[DD-PBE0 on HSE06 geometries] rutile (TiO2), Mn-for-Ti substitution (Mn_Ti), charge -1, spin 2, about D2h symmetry, nucleus: Mn with 6 O at 1.94 to 2.09 Å, part of the defect and with the most spin (remark: not checked against measurements): C_Q(⁵⁵Mn) = -47.7 MHz